compound	case	theory	remark	result
ZnSnSb2(100)/GaSb(100) heterojunction, fit 2	-	r2SCAN+rVV10 with dielectric-dependent hybrid r2SCAN band edges	not checked against measurements	valence offset (film less substrate) 0.10 eV; conduction offset (film less substrate) -0.15 eV
Ti5Si3(10-10) deposited on Zr3GeO8(001)	-	r2SCAN+rVV10	-	shortest distance across 1.91 Å; interface dipole -0.42 eV
2D heterostructure Sb2Te3/MoSi2N4	-	r2SCAN+rVV10 with HSE06 band edges	this method failed a lab check: barrier for holes	hole barrier from the lower sheet into the upper -0.877 eV
TiAlN2(001) [rock salt (100)]/PbF2(111) contact	-	r2SCAN+rVV10 with HSE06 band edges	this method failed a lab check: a barrier's change between two metals on one substrate	hole barrier 4.16 eV
PtSi(100) deposited on As2Te3(001)	-	r2SCAN+rVV10	-	shortest distance across 2.39 Å; interface dipole 0.64 eV
NiGe(212)/Ge(001) contact with Sn dopant atoms on interfacial Ge sites	0.78×10¹⁴ per cm²	r2SCAN	the contact is strongly strained; an idealized interface; this method failed its lab check	segregation energy (from the interior of Ge) -0.37 eV; segregation energy (from the interior of NiGe) -0.42 eV
amorphous Mg0.8Sn0.2O1.2 deposited on GaN	-	r2SCAN	a learned potential made the glass	insulator density 3.963 g/cm³; insulator's optical permittivity 3.182
MnAl(001) deposited on Cu2CdSnS4(001)	-	r2SCAN+rVV10	this method failed a lab check: work of separation	work of separation 2.02 J/m²
Cu6Sn5(001)/InSb(110) contact	-	r2SCAN+rVV10 with HSE06 band edges	this method failed a lab check: a barrier's change between two metals on one substrate	electron barrier -0.05 eV; hole barrier 0.14 eV
GaAs/Ge(001) heterojunction with C replacing an interfacial Ge atom	0.78×10¹⁴ per cm²	r2SCAN	-	segregation energy (from the interior of Ge) -0.38 eV; shift of the band offsets (GaAs less Ge) 0.03 eV
Ta2C(0001) deposited on ErAuSn(110)	-	r2SCAN+rVV10	this method failed a lab check: work of separation	work of separation 3.50 J/m²
PtCoO2(0001) deposited on ThCl4(100)	-	r2SCAN+rVV10	this method failed a lab check: work of separation	work of separation 0.56 J/m²